DFT results

Q: What does rev-vdW-DF2 give for the band of the Mo-Cl stretch of Cl bonded to Mo (one mode per cell) at the reacting site after the step MoO2Cl2 → MoO2Cl* + Cl* on uncovered (110) face of tungsten (in-plane cell area of 1.1 nm²) (remark: not checked against measurements; the product may have lower forms)?
A: The infrared intensity per cell for polarization perpendicular to the surface is 30 km/mol.

Q: What does harmonic transition-state theory on RPBE//rev-vdW-DF2 give for the cleavage of SiH₂Cl₂* into SiH₂Cl* and Cl* on the (111) face of Ni/Si-terminated NiSi predosed with 0.6 iPr-dad per square nanometre (1.54 nm² cell, iPr-dad: 1,4-diisopropyl-1,4-diazabutadiene) (remark: the path may rise further; only an estimate, as no saddle converged; the reactant is unbound in this method, so this means little)?
A: The base-10 logarithm of the forward reaction rate constant in s⁻¹ at 200 °C is 8.1, the base-10 logarithm of the forward reaction rate constant in s⁻¹ at 300 °C is 8.7 and the base-10 logarithm of the forward reaction rate constant in s⁻¹ at 400 °C is 9.2.

Q: What does HSEsol give for a Sc–H defect pair (Sc_Hf–Hᵢ) in monoclinic hafnium oxide (minimum-energy configuration at every charge state) (remark: not checked against measurements)?
A: The V_rel (q = +1, E_F = VBM) is -0.1 Å³ and the ΔV_rel (q = +1, E_F = E_C) is 1.7 Å³.

Q: What does DFT (r2SCAN) give for an O atom (bonded to 2 In and 1 Ga; 3.52 Å from the defect) at an O vacancy (charge +2; the missing O was bonded to 2 In and 1 Ga; nearest metals In at 2.3 Å, In at 2.4 Å, Ga at 3.3 Å, In at 3.4 Å and In at 3.6 Å) in amorphous In-Ga oxide (In:Ga = 1:1) (remark: such values missed their lab check; a learned potential made the glass)?
A: The ¹⁷O QCC (C_Q) is 4.93 MHz and the electric-field-gradient (EFG) asymmetry η is 0.88.

Q: What does HSE06 ΔSCF on r2SCAN geometries give for a Zn atom (neighbours O at 1.98, 1.99, 2.07 and 2.30 Å; H at 1.65 Å; nearest metal Zn at 2.61 Å; 1.65 Å from the defect) at interstitial H (charge -1; as H on metal; nearest metals Zn at 1.7 Å, Zn at 1.7 Å, Ga at 2.9 Å, Zn at 3.1 Å and Ga at 3.4 Å) in a-In–Ga–Zn–O with cation ratio In:Ga:Zn = 1:3:6 (remark: not checked against measurements; a learned potential made the glass; usually not the lowest form at this charge; without the cell's charged background, about 0.2 eV higher per unit of positive charge)?
A: The ΔBE(Zn 2p) relative to the Zn mean in the defect-free film is -0.24 eV.

Task: estimate the DFT (r2SCAN) result for B hopping between interstitial positions in tetragonal Ru₂Al₃ (#139) (at the highest-energy saddle point for 3D diffusion, B coordinated by 2 Ru and 2 Al).
Answer: partial charge on boron from Bader analysis -0.86 e and B Bader volume 10.6 Å³

Task: estimate the RPBE+D4 result for Mn substituting for Sc at the coincidence interface of Al₃Sc(111) with two sheets of graphene (one solute in every 0.87 nm², 3:16 surface cells coincident, 30° twist, graphene lattice strained by 1.8% and 1.8%) (remark: the same calculation in r2SCAN missed its lab check; an idealized interface, with no sites tried inside the graphene).
Answer: Rice-Wang change in work of separation per solute atom, solute on the Al₃Sc fracture surface (negative if embrittling) 0.01 eV

Q: What does r2SCAN+rVV10 give for clean CoSi₂(111) (Si-Co-Si trilayer at the surface) after uptake of 12.8 Br/nm² (surface area of 1.10 nm² per cell) (remark: a rebuilt layer, which a real surface needn't reach)?
A: The mean Bader charge of added Br bonded to 1 Si is -0.66 e and the r(Br-Si), average bond length for added Br atoms bonded to 1 Si is 2.226 angstrom.